Task: estimate the r²SCAN with semicore states result for the 12 Ga atoms in a-InGaZnO (In:Ga:Zn = 4:1:1) (quenched structure 6, no defects) (remark: such values missed their lab check; a learned potential made the glass).
Answer: mean absolute ⁷¹Ga NQCC (C_Q) over all Ga nuclei 19.3 MHz, mean absolute ⁷¹Ga quadrupolar coupling constant C_Q over the 9 sites coordinated by 4 O atoms 20.2 MHz and mean absolute ⁷¹Ga quadrupolar coupling constant C_Q over the 3 sites coordinated by 5 O atoms 16.6 MHz

Task: estimate the LAK on r²SCAN geometries result for the 60 Ga atoms in a-GaZnO (Ga:Zn = 5:1) (quenched structure 5, no defects) (remark: such values missed their lab check; a learned potential made the glass).
Answer: mean absolute ⁷¹Ga NQCC (C_Q) over all Ga nuclei 16.8 MHz, mean absolute ⁷¹Ga quadrupolar coupling constant C_Q over the 37 sites coordinated by 4 O atoms 16.8 MHz and mean absolute ⁷¹Ga quadrupolar coupling constant C_Q over the 22 sites coordinated by 5 O atoms 16.8 MHz